Relaxed structures from a DFT study of a Si dangling bond (backed by three C) near the interface of SiO2 on the polar faces of 4H-SiC (model 3)

They can include metastable forms and reference structures, such as a clean host or a free molecule. Learned potentials proposed many of the starting structures, and made any amorphous part.

A reaction's end (C91FH8O62Si119, net moment 1 μB), relaxed in r2SCAN:
281
Lattice="11.0972 0 0 -0.4268 11.089 0 -0.2774 0.1456 26.3739" pbc="T T T"
C 4.123 4.5 0.596
C 3.273 7.488 0.578
C 0.037 0.055 0.735
C 8.031 0.792 0.659
C 5.028 1.528 0.685
C 1.958 2.187 0.739
C 10.129 3.015 0.715
C 7.133 3.767 0.667
C 1.154 5.224 0.731
C 6.312 6.712 0.746
C 5.508 9.648 0.663
C 9.297 5.969 0.78
C 0.332 8.175 0.778
C 8.509 8.987 0.808
C 2.414 10.412 0.828
Si 3.715 2.755 1.223
Si 9.771 1.266 1.262
Si 6.736 2.03 1.298
Si 0.725 3.5 1.323
Si 8.848 4.245 1.309
Si 5.849 4.984 1.294
Si 2.865 5.742 1.254
Si 8.029 7.207 1.329
Si 5.012 7.944 1.288
Si 4.188 10.887 1.269
Si -0.105 6.459 1.355
Si 2.028 8.66 1.362
Si 10.229 9.449 1.394
Si 7.173 10.187 1.357
Si 1.624 0.547 1.607
C 9.729 1.277 3.187
C 6.726 2.023 3.187
C 3.722 2.762 3.153
C 0.746 3.5 3.216
C 8.854 4.238 3.203
C 5.858 4.982 3.183
C 2.884 5.732 3.166
C -0.098 6.46 3.239
C 8.016 7.218 3.216
C 5.009 7.942 3.185
C 2.039 8.667 3.249
C 7.164 10.165 3.229
C 4.168 10.89 3.185
C 10.176 9.427 3.271
C 1.614 0.544 3.397
Si 6.3 0.3 3.836
Si 8.439 2.51 3.825
Si 5.436 3.257 3.808
Si 2.458 4.002 3.817
Si 10.565 4.737 3.849
Si 7.576 5.476 3.826
Si 4.583 6.216 3.82
Si 6.723 8.433 3.836
Si 3.743 9.17 3.848
Si 3.343 1.049 3.874
Si 0.31 1.794 3.895
Si 1.61 6.945 3.86
Si 9.726 7.697 3.868
Si 0.767 9.887 3.934
Si 8.879 10.654 3.861
C 6.3 0.295 5.729
C 8.437 2.511 5.724
C 5.442 3.256 5.709
C 2.462 4 5.723
C 10.572 4.739 5.744
C 7.578 5.475 5.723
C 4.587 6.217 5.719
C 6.722 8.428 5.731
C 3.741 9.174 5.744
C 3.329 1.045 5.761
C 0.32 1.787 5.776
C 1.612 6.951 5.754
C 9.72 7.695 5.759
C 0.762 9.901 5.807
C 8.869 10.647 5.754
Si 6.724 2.022 6.341
Si 8.864 4.242 6.348
Si 5.866 4.984 6.34
Si 1.611 0.553 6.397
Si 9.713 1.284 6.376
Si 3.741 2.774 6.361
Si 0.758 3.514 6.378
Si 2.888 5.721 6.367
Si -0.095 6.464 6.381
Si 8.008 7.2 6.359
Si 5.015 7.936 6.362
Si 2.043 8.669 6.4
Si 10.144 9.415 6.404
Si 7.155 10.15 6.359
Si 4.172 10.894 6.374
C 6.721 2.018 8.226
C 3.733 2.772 8.245
C 8.871 4.245 8.229
C 5.863 4.983 8.228
C 8.014 7.201 8.244
C 7.155 10.142 8.245
C 1.605 0.553 8.291
C 9.716 1.279 8.253
C 0.761 3.512 8.268
C 2.884 5.723 8.26
C -0.089 6.473 8.272
C 5.011 7.933 8.252
C 2.039 8.674 8.288
C 10.146 9.418 8.295
C 4.163 10.891 8.258
Si 7.156 3.753 8.831
Si 10.989 0.056 8.929
Si 8.008 0.781 8.857
Si 5.004 1.536 8.866
Si 2.039 2.281 8.916
Si 10.146 3.002 8.872
Si 4.153 4.488 8.883
Si 1.182 5.237 8.911
Si 9.3 5.975 8.874
Si 6.307 6.71 8.863
Si 3.308 7.438 8.917
Si 0.334 8.195 8.937
Si 8.439 8.918 8.908
Si 5.445 9.657 8.878
Si 2.457 10.401 8.912
C 8.002 0.77 10.732
C 7.16 3.753 10.697
C 6.317 6.712 10.739
C 4.993 1.534 10.751
C 2.041 2.286 10.826
C 10.147 2.99 10.754
C 4.144 4.488 10.778
C 1.174 5.241 10.809
C 9.317 5.973 10.758
C 3.302 7.433 10.832
C 8.44 8.913 10.815
C 5.44 9.65 10.767
C 2.454 10.406 10.809
C 10.553 11.145 10.839
C 0.353 8.211 10.853
Si 6.72 2.021 11.28
Si 8.878 4.244 11.312
Si 5.874 4.985 11.305
Si 1.6 0.554 11.439
Si 9.669 1.287 11.424
Si 0.737 3.518 11.412
Si 8.039 7.164 11.426
Si 5.028 7.915 11.386
Si 7.152 10.141 11.38
Si 4.168 10.892 11.386
Si 3.757 2.779 11.463
Si 2.868 5.702 11.472
Si -0.098 6.492 11.462
Si 2.053 8.698 11.488
Si 10.14 9.406 11.513
C 6.715 1.996 13.091
C 8.903 4.258 13.139
C 5.853 4.982 13.124
C 1.608 0.591 13.327
C 0.708 3.52 13.297
C 5.029 7.883 13.272
C 7.142 10.112 13.267
C 4.189 10.885 13.272
C 9.614 1.306 13.356
C 3.79 2.783 13.446
C 2.868 5.68 13.439
C -0.031 6.463 13.407
C 7.988 7.091 13.369
C 2.081 8.725 13.433
C 10.165 9.503 13.512
Si 9.717 7.701 13.579
Si 6.318 0.337 13.771
Si 0.242 1.797 13.849
Si 6.733 8.361 13.835
Si 3.361 1.029 13.917
Si 8.281 2.654 13.862
Si 5.642 3.295 13.889
Si 10.51 4.751 13.906
Si 7.525 5.252 13.896
Si 4.634 6.135 13.865
Si 2.388 3.918 14.043
Si 3.855 9.166 13.959
Si 8.777 10.679 14.012
Si 1.665 7 14.052
Si 0.818 10.003 14.087
C 7.153 3.712 15.115
O 6.423 0.553 15.392
O 3.436 0.853 15.543
O 0.1 1.868 15.464
O 10.192 4.814 15.532
O 4.859 5.953 15.481
O 6.748 8.257 15.494
O 4.255 9.146 15.592
O 8.44 10.699 15.646
O 2.058 3.644 15.68
O 1.801 7.216 15.685
O 1.038 10.246 15.731
F 9.219 7.735 16.042
H 8.283 7.939 15.99
H 7.162 3.71 16.2
Si 1.024 2.653 16.529
Si 5.55 8.753 16.512
Si 7.092 11.13 16.459
Si 2.419 0.177 16.604
Si 10.51 4.882 17.113
Si 4.71 6.042 17.078
Si 1.866 6.761 17.237
O 1.722 1.455 17.347
O 6.308 9.956 17.29
O 7.879 1.231 17.468
O 0.021 3.436 17.526
O 0.58 5.889 17.49
O 3.178 5.871 17.502
O 5.225 7.531 17.513
O 5.518 4.86 17.803
O 2.754 10.54 17.817
O 9.324 5.463 18.054
O 1.84 7.854 18.427
Si 7.595 1.676 18.975
O 7.042 3.191 19.044
Si 5.724 4.111 19.22
O 10.516 7.646 19.43
Si 2.594 10.533 19.43
Si 9.638 6.264 19.457
O 4.466 3.179 19.635
O 6.525 0.683 19.697
Si 0.915 8.225 19.72
O 8.997 1.599 19.781
O 1.163 9.837 19.828
O 3.84 9.611 19.927
O 8.187 6.673 20.023
O 3.079 0.937 20.071
O 5.97 5.236 20.35
O 10.444 5.179 20.371
O 5.902 7.888 20.512
Si 3.852 2.184 20.77
Si 6.779 6.562 20.797
Si 4.786 8.934 21.051
O 1.366 7.637 21.173
Si 6.281 0.604 21.313
Si 9.058 1.688 21.389
O 5.035 1.557 21.686
O 2.919 3.047 21.759
O 9.411 3.189 21.824
Si 10.361 4.49 21.83
O 5.577 10.165 21.769
O 10.136 0.661 21.999
O 7.612 1.231 21.988
O 3.83 8.11 22.049
O 2.78 5.693 22.09
Si 2.472 7.273 22.299
O 7.109 6.393 22.377
O 0.691 4.124 22.464
Si 2.293 4.248 22.632
O 9.647 5.563 22.783
O 8.74 9.64 23.247
Si 8.26 6.002 23.434
Si 9.505 11.058 23.439
O 2.016 7.599 23.857
O -0.122 11.016 24.106
O 2.709 4.189 24.212
O 8.673 7.284 24.308
Si 8.059 8.746 24.414
O 9.036 0.836 24.458
O 7.772 4.916 24.497
O 6.453 8.62 24.511
O 5.282 4.136 24.599
O 7.146 2.433 24.653
O 4.08 6.409 24.748
O 3.962 9.116 24.676
O 5.964 11.106 24.654
Si 3.17 7.736 25.045
Si 3.921 4.827 25.104
Si 7.596 0.995 25.181
Si 6.76 3.879 25.19
Si 5.387 9.678 25.182
Si 0.825 0.392 25.554
O 1.365 1.967 25.692
O 8.54 9.447 25.782
O 1.748 10.548 25.777
H 4.758 1.656 25.96
H 9.885 3.184 25.99
H 0.823 5.364 26.006
H 6.053 6.855 26.025
H 9.056 6.129 26.065
H 0.054 8.332 26.054

A reaction's end (C91FH8O62Si119, net moment 1 μB), relaxed in r2SCAN:
281
Lattice="11.0972 0 0 -0.4268 11.089 0 -0.2774 0.1456 26.3739" pbc="T T T"
C 4.122 4.499 0.594
C 3.271 7.488 0.578
C 0.036 0.055 0.737
C 8.03 0.791 0.66
C 5.028 1.528 0.687
C 1.957 2.186 0.74
C 10.128 3.015 0.717
C 7.134 3.767 0.666
C 1.153 5.223 0.732
C 6.311 6.712 0.748
C 5.507 9.648 0.665
C 9.296 5.97 0.781
C 0.331 8.175 0.78
C 8.508 8.986 0.809
C 2.413 10.413 0.83
Si 3.714 2.755 1.223
Si 9.77 1.266 1.263
Si 6.736 2.03 1.298
Si 0.724 3.5 1.323
Si 8.847 4.245 1.31
Si 5.848 4.984 1.293
Si 2.864 5.742 1.254
Si 8.028 7.207 1.331
Si 5.01 7.944 1.289
Si 4.187 10.887 1.27
Si -0.106 6.459 1.356
Si 2.027 8.66 1.363
Si 10.227 9.448 1.395
Si 7.172 10.187 1.358
Si 1.623 0.546 1.608
C 9.728 1.277 3.189
C 6.726 2.023 3.188
C 3.721 2.762 3.154
C 0.745 3.5 3.218
C 8.853 4.238 3.205
C 5.858 4.982 3.184
C 2.883 5.732 3.167
C -0.098 6.461 3.241
C 8.015 7.218 3.219
C 5.008 7.942 3.187
C 7.164 10.165 3.23
C 4.168 10.889 3.188
C 2.038 8.667 3.251
C 10.175 9.427 3.273
C 1.613 0.545 3.399
Si 6.3 0.3 3.838
Si 8.438 2.51 3.826
Si 5.436 3.257 3.809
Si 2.457 4.002 3.817
Si 7.575 5.476 3.827
Si 4.582 6.216 3.821
Si 6.722 8.433 3.838
Si 3.343 1.049 3.875
Si 0.31 1.794 3.896
Si 10.564 4.737 3.85
Si 1.609 6.945 3.861
Si 9.725 7.697 3.869
Si 3.742 9.17 3.851
Si 0.766 9.887 3.935
Si 8.878 10.654 3.863
C 6.3 0.295 5.733
C 8.436 2.512 5.727
C 5.442 3.257 5.711
C 2.462 4.001 5.724
C 10.572 4.74 5.746
C 7.577 5.476 5.725
C 4.586 6.217 5.72
C 6.721 8.428 5.734
C 3.74 9.174 5.748
C 3.329 1.046 5.763
C 0.32 1.788 5.777
C 1.611 6.951 5.756
C 9.719 7.695 5.761
C 0.761 9.901 5.809
C 8.869 10.648 5.756
Si 6.723 2.023 6.343
Si 5.865 4.984 6.342
Si 1.611 0.554 6.398
Si 9.713 1.285 6.377
Si 3.741 2.774 6.362
Si 0.757 3.514 6.378
Si 8.863 4.244 6.35
Si 2.887 5.721 6.369
Si -0.096 6.465 6.382
Si 8.007 7.2 6.361
Si 5.014 7.936 6.365
Si 2.041 8.67 6.403
Si 10.143 9.415 6.405
Si 7.156 10.149 6.364
Si 4.171 10.894 6.377
C 6.721 2.019 8.227
C 3.734 2.772 8.246
C 8.871 4.248 8.234
C 5.863 4.986 8.231
C 8.014 7.203 8.247
C 1.605 0.554 8.293
C 9.716 1.28 8.254
C 0.762 3.513 8.269
C 2.883 5.724 8.261
C -0.09 6.475 8.274
C 5.01 7.933 8.255
C 2.036 8.675 8.294
C 10.145 9.419 8.298
C 7.157 10.14 8.253
C 4.163 10.891 8.26
Si 7.155 3.753 8.833
Si 10.989 0.058 8.927
Si 8.008 0.782 8.86
Si 5.004 1.536 8.869
Si 2.041 2.283 8.915
Si 10.146 3.003 8.872
Si 4.153 4.489 8.885
Si 1.181 5.239 8.91
Si 9.299 5.979 8.878
Si 6.308 6.712 8.866
Si 3.307 7.438 8.919
Si 0.33 8.196 8.941
Si 8.443 8.916 8.916
Si 5.445 9.657 8.882
Si 2.458 10.402 8.914
C 8.001 0.77 10.733
C 7.16 3.755 10.697
C 6.317 6.716 10.747
C -0.115 0.065 10.84
C 4.993 1.536 10.754
C 2.044 2.289 10.825
C 10.147 2.993 10.752
C 4.145 4.49 10.78
C 1.175 5.242 10.812
C 9.316 5.984 10.765
C 3.298 7.434 10.831
C 8.453 8.906 10.832
C 5.441 9.651 10.768
C 2.453 10.407 10.809
C 0.335 8.21 10.864
Si 6.72 2.022 11.285
Si 8.877 4.247 11.311
Si 5.874 4.986 11.31
Si 1.606 0.56 11.441
Si 9.665 1.294 11.427
Si 0.738 3.516 11.413
Si 8.022 7.161 11.435
Si 5.021 7.92 11.393
Si 7.152 10.14 11.388
Si 4.17 10.892 11.392
Si 3.76 2.78 11.468
Si 2.871 5.703 11.476
Si -0.087 6.478 11.462
Si 2.049 8.698 11.492
Si 10.147 9.438 11.511
C 6.715 2.002 13.095
C 8.903 4.258 13.133
C 5.857 4.993 13.128
C 1.605 0.592 13.324
C 0.708 3.522 13.293
C 5.027 7.887 13.267
C 7.137 10.116 13.263
C 4.188 10.888 13.275
C 9.613 1.303 13.353
C 3.791 2.787 13.449
C 2.864 5.681 13.436
C -0.067 6.494 13.39
C 8.033 7.12 13.371
C 2.08 8.727 13.429
C 10.151 9.459 13.484
Si 6.32 0.339 13.775
Si 0.239 1.799 13.847
Si 3.36 1.029 13.921
Si 8.283 2.657 13.863
Si 5.647 3.306 13.895
Si 10.51 4.759 13.89
Si 7.537 5.269 13.889
Si 4.631 6.145 13.868
Si 6.738 8.361 13.85
Si 2.387 3.92 14.045
Si 1.653 7.002 14.041
Si 9.717 7.69 13.986
Si 3.853 9.167 13.967
Si 8.774 10.667 14.002
Si 0.807 9.996 14.073
C 7.164 3.732 15.114
O 6.438 0.559 15.392
O 3.423 0.851 15.544
O 0.094 1.868 15.46
O 10.208 4.805 15.518
O 4.849 5.944 15.48
O 6.694 8.259 15.474
F 9.722 7.66 15.59
O 4.219 9.152 15.601
O 8.45 10.692 15.635
O 2.05 3.642 15.679
O 1.792 7.2 15.675
O 1.017 10.249 15.717
H 7.171 3.726 16.199
Si 1.013 2.653 16.528
Si 5.54 8.752 16.5
Si 7.102 11.109 16.458
Si 2.401 0.172 16.6
Si 10.507 4.885 17.104
Si 4.704 6.049 17.079
Si 1.862 6.757 17.23
O 1.708 1.453 17.344
O 6.291 9.958 17.286
O 7.901 1.211 17.465
O 0.005 3.434 17.521
O 0.583 5.878 17.494
O 3.171 5.866 17.498
O 5.198 7.539 17.513
O 5.514 4.866 17.801
O 2.729 10.533 17.814
O 9.317 5.482 18.03
H 10.036 10.463 18.028
O 1.831 7.856 18.417
Si 7.604 1.671 18.964
O 7.041 3.184 19.017
Si 5.727 4.105 19.209
Si 9.629 6.265 19.444
O 10.512 7.644 19.429
Si 2.59 10.529 19.428
O 4.47 3.172 19.626
O 6.534 0.681 19.692
Si 0.913 8.217 19.716
O 9.001 1.611 19.782
O 1.167 9.828 19.843
O 3.845 9.616 19.917
O 8.182 6.67 20.019
O 3.074 0.936 20.065
O 5.978 5.219 20.35
O 10.429 5.168 20.352
O 5.89 7.874 20.512
Si 3.853 2.18 20.762
Si 6.776 6.553 20.793
Si 4.785 8.934 21.042
O 1.364 7.618 21.165
Si 6.285 0.601 21.305
Si 9.059 1.691 21.389
O 5.035 1.549 21.677
O 2.924 3.047 21.754
O 9.418 3.188 21.835
Si 10.362 4.494 21.818
O 5.586 10.161 21.759
O 10.134 0.658 21.999
O 7.611 1.233 21.986
O 3.82 8.126 22.047
O 2.802 5.696 22.091
Si 2.473 7.273 22.294
O 0.698 4.141 22.447
O 7.107 6.389 22.375
Si 2.3 4.252 22.623
O 9.65 5.571 22.77
O 8.739 9.637 23.249
Si 8.262 5.999 23.427
Si 9.503 11.057 23.438
O 2.016 7.597 23.854
O -0.125 11.016 24.108
O 2.711 4.187 24.206
O 8.669 7.28 24.308
Si 8.058 8.742 24.415
O 9.034 0.834 24.458
O 7.783 4.907 24.49
O 6.451 8.618 24.515
O 5.287 4.143 24.598
O 7.14 2.43 24.655
O 3.959 9.116 24.677
O 5.963 11.104 24.656
O 4.08 6.41 24.75
Si 3.168 7.735 25.043
Si 3.921 4.827 25.101
Si 7.595 0.993 25.181
Si 6.763 3.88 25.187
Si 5.386 9.676 25.183
Si 0.823 0.392 25.554
O 1.363 1.967 25.693
O 8.54 9.442 25.783
O 1.746 10.548 25.779
H 4.758 1.656 25.962
H 9.883 3.184 25.992
H 0.821 5.363 26.007
H 6.052 6.856 26.027
H 9.054 6.13 26.067
H 0.053 8.332 26.056

A reaction's end (C91FH8O62Si119, net moment 1 μB), relaxed in HSE06:
281
Lattice="11.0972 0 0 -0.4268 11.089 0 -0.2774 0.1456 26.3739" pbc="T T T"
C 4.116 4.495 0.612
C 3.272 7.485 0.593
C 8.03 0.79 0.679
C 5.025 1.527 0.708
C 10.126 3.015 0.738
C 7.13 3.766 0.685
C 5.505 9.647 0.687
C 0.035 0.056 0.755
C 1.953 2.184 0.754
C 1.15 5.222 0.752
C 9.293 5.97 0.799
C 6.308 6.711 0.769
C 0.331 8.174 0.798
C 8.509 8.981 0.821
C 2.408 10.414 0.837
Si 3.71 2.752 1.243
Si 9.769 1.266 1.282
Si 6.734 2.028 1.316
Si 0.723 3.499 1.345
Si 8.844 4.245 1.327
Si 5.843 4.983 1.309
Si 2.862 5.741 1.271
Si 5.008 7.942 1.307
Si 4.184 10.886 1.288
Si -0.109 6.458 1.374
Si 8.025 7.206 1.354
Si 2.027 8.66 1.377
Si 10.226 9.448 1.413
Si 7.173 10.184 1.373
Si 1.622 0.545 1.627
C 9.727 1.277 3.204
C 6.725 2.022 3.203
C 3.719 2.762 3.169
C 0.744 3.5 3.235
C 8.852 4.238 3.22
C 5.855 4.981 3.198
C 2.882 5.732 3.181
C 8.014 7.217 3.236
C 5.006 7.942 3.202
C 7.164 10.163 3.244
C 4.166 10.889 3.201
C -0.1 6.461 3.256
C 2.038 8.667 3.263
C 10.175 9.427 3.288
C 1.612 0.544 3.416
Si 6.299 0.298 3.848
Si 8.437 2.51 3.838
Si 5.434 3.256 3.82
Si 2.456 4.003 3.829
Si 7.573 5.476 3.838
Si 4.581 6.216 3.832
Si 6.72 8.433 3.85
Si 3.343 1.049 3.887
Si 0.309 1.794 3.908
Si 10.562 4.737 3.862
Si 1.608 6.945 3.872
Si 9.724 7.697 3.881
Si 3.74 9.17 3.862
Si 0.766 9.886 3.947
Si 8.877 10.653 3.874
C 6.3 0.294 5.74
C 8.436 2.513 5.734
C 5.441 3.256 5.718
C 2.462 4.002 5.731
C 7.576 5.476 5.733
C 4.586 6.217 5.727
C 6.72 8.428 5.742
C 3.329 1.046 5.771
C 0.32 1.788 5.785
C 10.571 4.74 5.754
C 1.611 6.952 5.763
C 9.719 7.696 5.77
C 3.738 9.174 5.756
C 0.76 9.901 5.818
C 8.868 10.648 5.764
Si 6.723 2.023 6.346
Si 5.865 4.984 6.345
Si 1.611 0.554 6.402
Si 9.712 1.285 6.381
Si 3.741 2.775 6.366
Si 0.757 3.515 6.382
Si 8.863 4.244 6.354
Si 2.887 5.722 6.372
Si -0.096 6.466 6.386
Si 8.007 7.201 6.365
Si 5.013 7.937 6.368
Si 2.041 8.669 6.408
Si 10.143 9.416 6.411
Si 7.156 10.149 6.368
Si 4.171 10.894 6.38
C 6.721 2.019 8.228
C 3.733 2.773 8.246
C 8.872 4.249 8.234
C 5.862 4.985 8.23
C 8.014 7.204 8.247
C 1.606 0.555 8.293
C 9.716 1.281 8.254
C 0.762 3.514 8.269
C 2.884 5.725 8.261
C -0.089 6.476 8.275
C 5.009 7.934 8.255
C 2.036 8.675 8.296
C 10.145 9.42 8.3
C 7.157 10.14 8.254
C 4.163 10.892 8.261
Si 7.156 3.754 8.827
Si 10.99 0.06 8.925
Si 8.009 0.782 8.856
Si 5.003 1.537 8.864
Si 2.041 2.284 8.914
Si 10.147 3.004 8.868
Si 4.152 4.49 8.882
Si 1.182 5.239 8.906
Si 9.3 5.98 8.875
Si 6.307 6.713 8.86
Si 3.307 7.439 8.918
Si 0.33 8.197 8.942
Si 8.443 8.916 8.916
Si 5.445 9.657 8.879
Si 2.458 10.403 8.912
C 8.003 0.77 10.726
C 4.993 1.537 10.745
C 10.149 2.995 10.745
C 7.162 3.757 10.689
C 6.315 6.716 10.734
C -0.115 0.069 10.832
C 2.045 2.291 10.82
C 4.144 4.491 10.773
C 1.178 5.243 10.802
C 9.318 5.986 10.76
C 3.299 7.435 10.828
C 8.454 8.906 10.829
C 5.442 9.651 10.763
C 2.454 10.408 10.804
C 0.335 8.212 10.861
Si 6.721 2.023 11.267
Si 8.88 4.249 11.299
Si 5.873 4.987 11.292
Si 1.606 0.562 11.43
Si 9.666 1.296 11.418
Si 0.739 3.519 11.403
Si 8.021 7.159 11.424
Si 5.025 7.92 11.382
Si 7.153 10.14 11.378
Si 4.17 10.895 11.379
Si 3.761 2.781 11.46
Si 2.872 5.704 11.468
Si -0.085 6.479 11.453
Si 2.049 8.7 11.484
Si 10.148 9.441 11.506
C 6.716 2.003 13.074
C 8.908 4.262 13.119
C 5.854 4.993 13.106
C 1.607 0.597 13.311
C 9.61 1.312 13.342
C 0.709 3.526 13.282
C 5.031 7.886 13.259
C 7.139 10.115 13.254
C 4.19 10.89 13.26
C 3.797 2.788 13.436
C 2.866 5.683 13.427
C -0.052 6.486 13.37
C 8.017 7.108 13.352
C 2.08 8.73 13.417
C 10.156 9.48 13.468
Si 6.322 0.343 13.758
Si 0.241 1.804 13.83
Si 8.281 2.663 13.841
Si 6.741 8.36 13.83
Si 3.361 1.031 13.907
Si 5.649 3.306 13.87
Si 10.513 4.765 13.884
Si 7.533 5.264 13.863
Si 4.633 6.142 13.854
Si 3.853 9.17 13.941
Si 2.391 3.919 14.027
Si 1.653 7.005 14.03
Si 9.72 7.69 13.963
Si 8.775 10.677 13.987
Si 0.811 10.004 14.06
C 7.16 3.734 15.084
O 6.442 0.579 15.371
O 0.098 1.874 15.44
O 3.427 0.844 15.527
O 10.202 4.833 15.512
O 4.865 5.945 15.464
O 6.723 8.262 15.475
O 4.231 9.15 15.57
O 8.44 10.7 15.616
O 2.059 3.637 15.655
O 1.774 7.213 15.663
O 1.022 10.253 15.701
H 7.164 3.728 16.168
Si 7.098 11.126 16.439
Si 1.024 2.653 16.503
H 8.166 8.148 16.54
Si 5.529 8.76 16.483
Si 2.404 0.173 16.585
Si 10.512 4.882 17.1
Si 4.702 6.05 17.059
Si 1.854 6.77 17.218
F 8.806 8.158 17.22
O 1.714 1.454 17.319
O 6.277 9.97 17.251
O 7.898 1.213 17.457
O 0.025 3.436 17.497
O 0.577 5.89 17.478
O 3.168 5.882 17.465
O 5.202 7.541 17.484
O 5.498 4.869 17.794
O 2.724 10.538 17.807
O 9.332 5.439 18.052
O 1.83 7.852 18.417
Si 7.6 1.671 18.956
O 7.028 3.179 18.999
Si 5.721 4.106 19.2
Si 9.63 6.266 19.444
Si 2.586 10.532 19.422
O 10.529 7.629 19.454
O 4.465 3.178 19.625
O 6.531 0.684 19.679
Si 0.92 8.216 19.721
O 8.995 1.604 19.774
O 1.166 9.828 19.832
O 3.837 9.617 19.916
O 8.182 6.671 20.012
O 3.07 0.939 20.057
O 5.984 5.221 20.334
O 10.417 5.178 20.375
O 5.886 7.869 20.509
Si 3.848 2.183 20.755
Si 6.78 6.553 20.783
Si 4.786 8.935 21.034
O 1.387 7.635 21.171
Si 6.282 0.604 21.289
Si 9.058 1.677 21.38
O 5.03 1.545 21.661
O 5.589 10.164 21.739
O 2.928 3.053 21.752
O 9.443 3.164 21.823
Si 10.362 4.484 21.826
O 10.116 0.636 22.004
O 7.604 1.24 21.97
O 3.832 8.132 22.05
O 2.803 5.702 22.099
Si 2.487 7.28 22.3
O 0.704 4.145 22.445
O 7.112 6.376 22.362
Si 2.303 4.256 22.624
O 9.635 5.524 22.804
O 8.763 9.625 23.279
Si 8.248 5.987 23.431
Si 9.502 11.055 23.453
O 2.035 7.598 23.862
O -0.127 11.047 24.125
O 2.71 4.188 24.207
O 8.663 7.269 24.303
Si 8.07 8.734 24.435
O 9.019 0.818 24.47
O 7.741 4.922 24.506
O 6.465 8.632 24.54
O 5.269 4.112 24.627
O 7.15 2.433 24.677
O 3.972 9.105 24.7
O 5.952 11.11 24.686
O 4.082 6.398 24.773
Si 3.913 4.816 25.116
Si 3.178 7.727 25.057
Si 7.589 0.993 25.201
Si 6.751 3.876 25.207
Si 5.391 9.676 25.207
Si 0.821 0.402 25.576
O 1.362 1.971 25.729
O 8.554 9.411 25.812
O 1.741 10.56 25.804
H 4.755 1.655 25.984
H 9.883 3.183 26.014
H 0.819 5.36 26.029
H 6.05 6.858 26.048
H 9.045 6.134 26.084
H 0.051 8.332 26.076
